Simulation summary

r2SCAN+rVV10 gives orthorhombic NiGe (001) on top of rhombohedral Ni3Se2 (11-20) a shortest distance across the interface of 2.25 Å and a V_CPD of 0.05 eV.

r2SCAN+rVV10 predicts that P63/mmc Pt2B(0001) on P-62m SrAs(10-10) has a shortest distance across the interface of 2.49 Å and an interface dipole barrier of 2.68 eV.

r2SCAN+rVV10 gives hexagonal YCu5 (10-10) on top of cubic SrTiO3 (100) a shortest distance across the interface of 2.01 Å and an interface dipole barrier of -0.49 eV.

r2SCAN+rVV10 predicts that monolayer SnSe on Mo(111) (remark: the sheet didn't stay whole) has a rigid work of separation of 3.952 J m⁻², an interfacial separation d_int of 1.633 Å, a contact work function of 4.101 eV and a shift of the vacuum level caused by the 2D overlayer of 0.500 eV.

r2SCAN+rVV10 gives rhombohedral SrZrN2 (10-14) on top of orthorhombic GdAlO3 (100) a work of separation (WoS) of 1.41 J m⁻², a shortest distance across the interface of 2.27 Å and an interface dipole barrier of -1.14 eV.

r2SCAN+rVV10 with HSE06 band edges gives Pt (001) on top of CaCO3 (10−14) a barrier height ΦBn of 4.59 eV.

r2SCAN+rVV10 with HSE06 band edges predicts that Im-3m Cs(110) on I41/amd GdVO4(110) (remark: this method failed a lab check: a barrier's change between two metals on one substrate; 4f levels left out) has a barrier height ΦBn of 0.37 eV and a barrier height ΦBp of 4.09 eV.

r2SCAN+rVV10 gives rhombohedral NaRhO2 (0001) on top of tetragonal Ba4As2O (001) a work of separation (WoS) of 1.00 J m⁻², a shortest distance across the interface of 2.62 Å and an interface dipole barrier of -0.66 eV.

r2SCAN+rVV10 with HSE06 band edges gives Bi (0001) on top of YF3 (010) a barrier height ΦBn of 3.58 eV.

r2SCAN+rVV10 gives Pt3Sn (111) on top of β-gallia-structured Al2O3 (100) (remark: this method failed a lab check: a work of adhesion's change between two substrates) an interfacial cleavage energy of 0.56 J m⁻², a W_adh (upper limit 2 × metal surface energy) of 0.56 J m⁻² and an angle of contact of 132 degrees.

r2SCAN+rVV10 predicts that tetragonal SrO2 (001) on top of tetragonal InGaAs2 (100) [zincblende (110)] has a work of separation (WoS) of 0.59 J m⁻², a shortest distance across the interface of 1.74 Å and an interface dipole barrier of -0.38 eV.

r2SCAN+rVV10 with HSE06 band edges predicts that cubic MgAl2O4 (100) grown on monoclinic NdS2 (100) (remark: 4f levels left out) has a barrier height for holes going from MgAl2O4 to NdS2 of -2.68 eV and a barrier height for electrons going from NdS2 to MgAl2O4 of 3.57 eV.

HSE06 + spin-orbit coupling gives Ge/ZnS0.25Se0.5Te0.25 (substrate: GaAs(110)) a barrier height for holes going from Ge to ZnS0.25Se0.5Te0.25 of 1.175 eV, a calculated band gap of Ge of 0.711 eV and a calculated band gap of ZnS0.25Se0.5Te0.25 of 1.966 eV.

DFT (r2SCAN) gives Sc impurity on the Ni site at the interface between NiSi0.5Ge0.5(010) and Si0.5Ge0.5(001) (2D concentration of 0.81×10¹⁴ atoms per cm²) (remark: another sort of site lies lower; an idealized interface; this method failed its lab check) a bulk-to-interface segregation energy ΔE_seg (NiSi0.5Ge0.5 bulk reference) of -1.39 eV and a ΔSBH for electrons (doped − undoped) of -0.06 eV.

r2SCAN+rVV10 with HSE06 band edges gives ferroelectric orthorhombic HfO2 (210) grown on layered hexagonal MgMoN2 (0001) a barrier height for holes going from HfO2 to MgMoN2 of -4.27 eV and a barrier height for electrons going from MgMoN2 to HfO2 of 0.49 eV.

hybrid DFT (HSE06) predicts that C54-TiSi2(010) contact on Si(001) with N_Si at the interface (2D concentration of 1.35×10¹⁴ atoms per cm²) (remark: another sort of site lies lower; a nearly equal site gives another shift; an idealized interface; the same calculation in r2SCAN failed its lab check) has an n-type Schottky barrier height of 0.70 eV and a hole Schottky barrier height of 0.45 eV.